Simulation summary

Q: What does binary-encounter-Bethe (BEB) theory on Hartree-Fock orbitals with an ωB97M-V threshold give for gaseous GaH2(OiPr) (name: dihydrido(isopropoxo)gallium) (remark: not checked against measurements)?
A: The Maxwellian electron-impact ionization rate coefficient at Te = 2 eV is 2.1e-16 m³/s, the Maxwellian electron-impact ionization rate coefficient at Te = 3 eV is 1.9e-15 m³/s, the Maxwellian electron-impact ionization rate coefficient at Te = 5 eV is 1.4e-14 m³/s and the Maxwellian electron-impact ionization rate coefficient at Te = 10 eV is 8.2e-14 m³/s.

Task: estimate the r²SCAN-D4//ωB97X-D3(BJ) result for gaseous TaH2Cl (name: chlorodihydridotantalum) (remark: the singlet is spin-contaminated, so the true gap is probably about twice this).
Answer: ΔE(triplet → singlet) excluding zero-point energy 0.16 eV

Task: estimate the HSE06 hybrid DFT result for F on Se's site in 2H-WSe2 (P63/mmc) (remark: this method missed its lab check on levels).
Answer: zero-phonon line for electron capture in charge state +1 0.79 eV

Task: estimate the DFT (PBEsol) result for o-ZrO2 (Pca2₁, polar) ((101) film at -1% biaxial strain) (remark: not checked against measurements).
Answer: cell parameter a 5.256 Å, unit-cell parameter b 5.000 Å and cell parameter c 5.067 Å